Calculated properties

LAK with a full core hole on r2SCAN geometries predicts that an O atom (neighbours Ga at 1.82 Å (which has 4 O), Ga at 1.92 Å (5 O), Ga at 1.98 Å (5 O)) in amorphous Ga-Zn oxide (Ga:Zn = 5:1) (defect-free, quenched sample 6, 1 eV broadening, energy scale calibrated to ZnO's measured peak) (remark: not checked against measurements; a learned potential made the glass) has an absolute height of the 1st of 3 peaks in the oxygen K-edge absorption spectrum of 1.08 Mb, an O K-edge absorption cross section at the 2nd of 3 peaks of 0.88 Mb and an O K-edge absorption cross section at the 3rd of 3 peaks of 0.52 Mb.

RPBE on r2SCAN geometries predicts that one impact of a neutral 25 eV Cl atom on pristine Mo(110) (snapshot at peak force on a projectile launched straight down at a 0 K slab, toward a spot 0.1 Å from the highest Mo atom, on a line 0.10 Å from a top Mo and 1.47 Å from another Mo 2.1 Å below the top) (remark: not checked against measurements; one trajectory, not a mean) has a system potential energy measured from that of the unperturbed target and the free projectile of 19.06 eV.

r2SCAN ΔSCF on r2SCAN+rVV10 geometries gives a Cl atom (bonded to 2 Hf of the surface) of reacted SiMe2Cl2 (split into C2H6ClSi (on Hf and O) and Cl (on Hf)) on bare monoclinic HfO2(-111) (coverage 0.76 per nm²) (remark: not checked against measurements; other products may be lower) a core-level Cl 2p3/2 binding-energy shift (relative to Cl bonded to Si in gaseous SiMe2Cl2) of -2.25 eV, an initial-state part of the Cl 2p3/2 shift (relative to Cl bonded to Si in gaseous SiMe2Cl2) of -0.57 eV and a final-state (screening) part of the Cl 2p3/2 shift (relative to Cl bonded to Si in gaseous SiMe2Cl2) of -1.68 eV.

r2SCAN+rVV10 predicts that the band of the C-H stretch of CH bonded to two C and Ru (5 modes per cell) at the reacting site before the step O-Ru(C5H5)(CO)2* + H2O → O-Ru(OH)(CO)2* + CpH (earlier: RuCpEt(CO)2 binds at O-H and loses Et as C2H6) on hydroxylated α-cristobalite SiO₂(101) (single silanols, 4.9 OH/nm²) (simulation cell of 1.6 nm²) has an average interatomic distance in the bonds that stretch of 1.080 Å and a bond-projected interatomic force constant in Cartesian coordinates of 34.3 eV/Å².

r2SCAN with HSE06 band edges gives the Br_P defect in zincblende aluminum monophosphide (under the most favourable growth conditions for the dopant, Δμ_Br = -1.67 eV and Δμ_P = -1.49 eV relative to the elemental phases) (remark: not checked against measurements) a defect formation energy at the valence band maximum (q = +2) of -1.00 eV, a defect formation energy at the valence band maximum (q = +1) of 0.90 eV, a defect formation energy at the valence band maximum (q = 0) of 3.01 eV and a formation energy with the Fermi level at midgap of 1.29 eV.

HISS predicts that interstitial N in bixbyite In2O3 in Ia-3 (net spin 0 μB at charge +3 and 1 μB at charge +2) (remark: one vibration describes it poorly; such values missed their lab check) has an electron–phonon coupling strength (Huang–Rhys factor) in charge state +3, from the geometry of charge state +2 of 50, a ħω_eff, charge state q = +3, along the +3/+2 configuration coordinate of 28 meV, an electron–phonon coupling strength (Huang–Rhys factor) in charge state +2, from the geometry of charge state +3 of 36 and a ħω_eff, charge state q = +2, along the +3/+2 configuration coordinate of 43 meV.

r2SCAN+rVV10//rev-vdW-DF2 gives the reaction CH3F* → CH3* + F* on Ir(100) (remark: the same calculation in rev-vdW-DF2 missed its lab check) an activation energy (E_a) relative to the adsorbed reactant state of 1.37 eV and an energy of the activated complex relative to the reactant in the gas phase of 1.03 eV.

r2SCAN on r2SCAN+rVV10 geometries gives a Cl atom (bonded to Hf; one of 4 alike) of intact adsorbed HfCl4 on OH-terminated Si(111) (one OH per surface Si atom) (adsorbed at an areal density of 0.87/nm²) (remark: an idealized termination) a Cl Bader charge (ground state) of -0.60 e, a final-state Bader charge of Cl, including the core-hole charge of 0.10 e, an adsorbate Bader electron gain in the core-hole state (overstates charge transfer) of 0.15 and an initial-state ΔBE(Cl 2p3/2) range across like atoms (max − min) of 0.26 eV.

harmonic transition-state theory on r2SCAN+rVV10//rev-vdW-DF2 predicts that the reaction TaI5* → TaI4* + I* on Si-terminated TaSi2(10-12) precovered with 11.8 Si per nm² (1.53 nm² cell) (remark: the same calculation in rev-vdW-DF2 missed its lab check on clean surfaces' barriers; the saddle has no imaginary mode on a rigid slab; may be too fast, as any rise to the separated fragments isn't counted) has a log10 of the reaction probability per gas-surface collision at 300 °C of 0.0.

HSE06 predicts that Sc on Al's site in α-Al2O3 in R-3c (net spin 1 μB at charge +1 and 0 μB at charge 0) has a (1+/0) donor level above the valence band of 0.18 eV and a donor ionization energy (1+/0) of 7.93 eV.

a mean-field microkinetic model on rev-vdW-DF2 (worse than guessing on published processes) predicts that thermal ALD of TiAl on the Al-terminated (110) face of γ-TiAl with TiBr₄ in the first half-cycle and Al(CH₃)₃ in the second (doses: 10 Pa for 2 s then 100 Pa for 10 s, with 5 s purges) (remark: this model missed its lab check; saturation is unsure, as dense layers rebuild the surface; no growth of TiAl, with solid TiC favoured; that may be false, as this functional puts deposition too far uphill; not yet steady) has a net Al GPC at 200 °C of -0.097 atoms/nm².

r2SCAN+rVV10 gives Ca/Hf co-substituted wurtzite AlN with cation-site fractions of 16.7% Ca and 16.7% Hf ((0001) film, ε_xx = ε_yy = +2%, single SQS cell (Al₃₂Ca₈Hf₈N₄₈), lowest unconstrained switching pathway found, 48 f.u. switched) (remark: not checked against measurements) a ΔE_sw (switching barrier) of 41.1 meV per formula unit.

LAK on r2SCAN geometries predicts that a Ga atom (bonded to 4 O; 3.76 Å from the defect) at an O vacancy holding two H (charge 0; as two H on metals; the missing O was bonded to 4 Zn; nearest metals Zn at 1.6 Å, Zn at 1.8 Å, Zn at 2.3 Å, Zn at 2.6 Å and Zn at 3.4 Å) in a-Ga-Zn-O (cation ratio Ga:Zn = 1:2) (remark: such values missed their lab check; a learned potential made the glass) has a ⁷¹Ga NMR quadrupolar coupling parameter C_Q of 16.1 MHz.

ωB97M-V/SMD//B3LYP-D4 predicts that the second transition state in the aqueous cleavage of the Si-N bond of Si(NHSiH3)(NH2)2-NH2 (a cluster model of silicon nitride) by HO2⁻ (keeping its O-O bond) (3 further explicit waters, etchant at 1 mol/L, associative path; at this point: H transfer) has a Si(central)–N(leaving) Wiberg index of 0.53, a central Si atomic charge (IAO) of 1.70 e and a q_IAO(leaving N) of -0.89 e.

rev-vdW-DF2 predicts that CH₃CCCCH₂ on Al/Rh-terminated RhAl(110) at an initial Al adatom coverage of 15.8 × 10¹⁴ cm⁻² (A = 1.01 nm²) (remark: this method missed its lab check on clean surfaces; the surface itself rearranges) has an energy of formation from CH₄(g) and H₂(g) of 5.96 eV and a change in adsorption energy relative to the clean surface (positive = weaker binding) of 0.13 eV.

HSE06 predicts that the (Al_Zr–F_O) defect complex in baddeleyite (zirconium(IV) oxide) (charge +1, spin 1/2, on the O site with 3 Zr at a mean 2.09 Å, about C1 symmetry, nucleus: Al with 5 O at 1.85 to 1.98 Å, part of the defect, 2.93 Å from the atom with the most spin) (remark: a lower, rearranged state exists) has a quadrupole coupling constant C_Q(²⁷Al) of 10.2 MHz, a nuclear quadrupole coupling asymmetry η of 0.10, a site spin magnetisation (Voronoi-cell integration) of -0.004 electrons, a PAW-sphere s spin population of the atom of -0.001 electrons, a N_p↑ − N_p↓ in the atom's PAW sphere of -0.001 electrons and a d-orbital spin population in the atom's PAW sphere of -0.001 electrons.

LDA gives perovskite SrHfO₃ with 2 Gd substituting for Sr and 1 Sr vacancy per 8 formula units (lowest-energy ordering sampled, stress-free Pm structure, pseudocubic axes labeled so that a ≤ b ≤ c) (remark: not checked against measurements; includes local shifts around the defects) an average polar shift of Hf in the a direction of 0.034 Å, an average polar shift of Hf in the b direction of 0.000 Å, an avg. Hf polar shift ∥ c of 0.035 Å and a polarization estimated from nominal ionic charges of 12.2 μC/cm².

HSE06 predicts that a Ga vacancy near the interface between Al₂SiO₅ and GaN(0001) (depth 4.1 Å in GaN, interface 2 = N-polar (000-1) GaN meeting Al₂SiO₅, 4 N nearest neighbours) (remark: one site in one model; shallow levels aren't counted; a nearby site is lower; a lower state of another sort isn't counted; the defect moves or rebonds away from this site; includes a wider rearrangement of the stack) has a stable charge state at the VBM of GaN of 4 e and a stable charge state at the CBM of GaN of -3 e.

r2SCAN predicts that hafnium diboride in P6/mmm (AlB₂-type, uniaxial tension along [2-1-10], other stress components relaxed) has a minimum phonon frequency over q-points commensurate with a small supercell at a tensile strain of 7.5% (excluding acoustic modes at Γ, imaginary given as negative) of 3.98 THz and a minimum phonon frequency over q-points commensurate with a small supercell at a tensile strain of 10% (excluding acoustic modes at Γ, imaginary given as negative) of 3.71 THz.

optB88-vdW//rev-vdW-DF2 predicts that the splitting of CH₂CH₂NCH₂* into C₂H₄* and CH₂N* on the Ni₂Al₃(10-11) surface with aluminum as the outermost layer (remark: the same calculation in rev-vdW-DF2 missed its lab check) has an activation energy (E_a) relative to the adsorbed reactant state of 0.89 eV.

CCSD(T)//ωB97X-D3(BJ) gives the ligand-exchange pathway from HfF₄ + SiH(CH₃)₃ to HfHF₃ + SiF(CH₃)₃ in the gas phase (remark: not checked against measurements; its basis overbinds saddles with such heavy atoms, so the barrier is probably too low) an activation enthalpy at 298 K relative to the separated reactants on the singlet surface of 75.0 kJ/mol.

r2SCAN gives interstitial Cu in HfSiO4 in I41/amd (remark: the spin is unsure; a lower state may be missing) a number of unpaired electrons per defect of charge +3 of 0.0, a number of unpaired electrons per defect of charge +2 of 1, a number of unpaired electrons per defect of charge +1 of 0.0, a number of unpaired electrons per defect of charge -1 of 0.0 and a μ_Cu in the PAW sphere at defect charge state q = +2 of 0.61 μB.

HSE06 ΔSCF on r2SCAN geometries predicts that an In atom (with a share of the trapped electrons; neighbours O at 2.08, 2.10, 2.17 and 2.27 Å; nearest metal In at 2.77 Å; 3.09 Å from the defect) at interstitial H (charge -1; as a hydroxyl; nearest metals Zn at 2.4 Å, Zn at 2.5 Å, In at 2.7 Å, In at 2.8 Å and In at 3.0 Å) in a-In-Zn-O (cation ratio In:Zn = 2:1) (remark: not checked against measurements; a learned potential made the glass; metals trap two of the electrons, and in HSE06 such forms are almost never as stable as charge +1; includes a lasting rearrangement of the glass; without the cell's charged background, about 0.2 eV higher per unit of positive charge) has a ΔE_B(In 3d) with respect to the pristine-film In average of -0.35 eV.

HSE06 ΔSCF on r2SCAN+rVV10 geometries predicts that a surface Ti atom (bonded to 5 O, and to Cl of the adsorbate; 1.6 Å below the adsorbate-free surface's top heavy atom; one of 3 alike) beside intact adsorbed HfCl4 on TiO₂(001) (anatase, hydroxylated, terminal OH at 4.7 nm⁻²) (adsorbed at an areal density of 0.78/nm²) (remark: its lab check passed, but had no case like this; the real surface's full reconstruction is left out; less sure for a transition metal in a compound) has a XPS chemical shift of Ti 2p3/2 from the substrate component of -0.23 eV.